Calculated properties

[HSE06] α-GeSe, In on the Ge site (In(Ge)) (remark: may be too deep; a charge may not be stable; a less sure level; not checked against measurements): transition level above valence band (+1/0) = 0.30 eV, transition level below conduction band (+1/0) = 1.07 eV
[DD-RSH-CAM] rhombohedral Sb2Te3, Ta interstitial (Ta(i)) (remark: this charge state isn't settled): distance from the Ta atom to its nearest neighbour, Te (charge +3) = 2.66 Å, distance from the Ta atom to its nearest neighbour, Te (charge +2) = 2.73 Å, distance from the Ta atom to its nearest neighbour, Sb (charge 0) = 2.71 Å
[r2SCAN+rVV10] clean α-Al2O3(0001), C atom (bonded to 3 H and C) of intact adsorbed Pt(MeCp)Me3, coverage 0.73 × 10¹⁴ cm⁻²: bond length C-H = 1.09 Å, bond length C-C = 1.49 Å, height above the adsorbate-free surface's top heavy atom = 2.9 Å
[r2SCAN+rVV10] clean Si(100)-p(2×2) with buckled dimers, etch step NF3(g) → F (on 1 Si) + NF2 (on 1 Si) (NF3 breaking its N-F bond), 1.18 nm² supercell (remark: not checked against measurements): adsorption energy before reaction (negative if bound) = -0.30 eV, reaction energy (from the separated reactants to the product) = -4.75 eV